{"compound": "tetragonal In1 O4 Ta1", "space_group": "I4₁/amd", "method": "PET-OMAD-S (machine-learned potential)", "lowest optical phonon at the zone centre (negative if imaginary) [cm⁻¹]": -80.35}
{"compound": "ScAlO3", "system": "sheet", "method": "PBE", "remark": "doubtful", "ionization potential [eV]": 8.0}
{"compound": "trigonal S1 Se3 Ti1 W1", "space_group": "P3m1", "method": "PBE+D3(BJ)", "density of states within about 0.2 eV of the Fermi level [states/eV per atom]": 0.204}
{"compound": "tetragonal Hf1 N8 Sn5", "space_group": "I4̄", "method": "HSE06@PBE", "computed band gap [eV]": 1.4}
{"compound": "tetragonal GeO₂", "system": "-1.5% [001] uniaxial strain", "measured": "unstrained GeO2 (rutile, P42/mnm): band gap = 4.68 eV", "method": "GLLB-SC", "computed smallest direct gap [eV]": 3.389}
{"compound": "In2GaAlO6", "space_group": "P-6m2", "system": "+3% shear strain between [0001] and [11-20]", "method": "PW91", "energy relative to the unstrained cell [meV/atom]": 3.146, "shear stress [GPa]": 2.848}
{"compound": "monoclinic Al1 B2 N3", "space_group": "Cm", "system": "applied [010]–[100] shear of +2.4%", "method": "rev-vdW-DF2", "energy relative to the unstrained cell [meV/atom]": 0.874, "shear stress [GPa]": 1.336}
{"compound": "rhombohedral In2 Se1 Te1", "space_group": "R3m", "method": "r²SCAN", "electron effective mass [m_e]": 0.08}